When a surface Hf atom (bonded to 6 O, and to F of the adsorbate; 1.0 Å below the adsorbate-free surface's top heavy atom; one of 2 alike) beside the adsorbed product of the step MoF6 → MoF5* + F* on bare m-HfO$_{2}$(-111) surface (coverage 0.76 per nm²) is calculated with PBEsol ΔSCF on r2SCAN+rVV10 geometries (remark: its lab check passed, but had no case like this; the product may have lower forms; less sure for a transition metal in a compound), the Hf 4f7/2 relative binding energy (substrate line set to zero) is 0.43 eV.